Simulation summary

formula, symmetry, system, method, remark, result
OSnYb3, Pm-3m, -, PBEsol, -, mean density of states in a window of roughly ±0.2 eV centred on EF 0.046 states/eV per atom; GH 60.59 GPa; polycrystalline Young's modulus (Hill) 141.7 GPa; C11 152.2 GPa; C12 31.20 GPa; C44 60.63 GPa
Al2CCdGe, P3m1, -, PBE, -, mean density of states in a window of roughly ±0.2 eV centred on EF 0.299 states/eV per atom
barium iron niobate, P4/mmm, +1.5% biaxial strain in the (001) plane, PBEsol, -, mean density of states in a window of roughly ±0.2 eV centred on EF 0.266 states/eV per atom; spin polarisation in the vicinity of the Fermi level -38.73 %; highest spin magnetic moment among all atomic sites 3.438 μB; elastic strain energy 4.623 meV atom⁻¹; mean in-plane stress σ∥ (positive = tensile) 4.002 GPa
C4Si4SnTa, R3m, -, rev-vdW-DF2, -, mean density of states in a window of roughly ±0.2 eV centred on EF 0.346 states/eV per atom
hexagonal close-packed osmium, -, -, r2SCAN, -, mean density of states in a window of roughly ±0.2 eV centred on EF 0.554 states/eV per atom; average band velocity magnitude at EF 8.213 10⁵ m/s
Se3TeTiW, -, two-dimensional structure, LDA, -, mean density of states in a window of roughly ±0.2 eV centred on EF 0.587 states/eV per atom
HgNSbTi, P3m1, -, PBE, doubtful, mean density of states in a window of roughly ±0.2 eV centred on EF 0.114 states/eV per atom
MnAu2Al, Fm-3m, -, PBE, -, mean density of states in a window of roughly ±0.2 eV centred on EF 0.409 states/eV per atom; average band velocity magnitude at EF 7.930 10⁵ m/s; spin polarisation in the vicinity of the Fermi level -28.23 %; highest spin magnetic moment among all atomic sites 3.773 μB
MoN2Zr, R-3m, -, AM05, -, mean density of states in a window of roughly ±0.2 eV centred on EF 0.548 states/eV per atom; average band velocity magnitude at EF 4.811 10⁵ m/s
Al2Ni, I4/mmm, -, PBE, -, mean density of states in a window of roughly ±0.2 eV centred on EF 0.258 states/eV per atom; average band velocity magnitude at EF 8.148 10⁵ m/s
B2 nitinol, Pm-3m, at 9 GPa, PBE, -, mean density of states in a window of roughly ±0.2 eV centred on EF 1.352 states/eV per atom; average band velocity magnitude at EF 3.497 10⁵ m/s
FeNiPdPt, Pmmm, at 4 GPa, WC, -, mean density of states in a window of roughly ±0.2 eV centred on EF 0.791 states/eV per atom; average band velocity magnitude at EF 3.155 10⁵ m/s; spin polarisation in the vicinity of the Fermi level -55.59 %; highest spin magnetic moment among all atomic sites 3.155 μB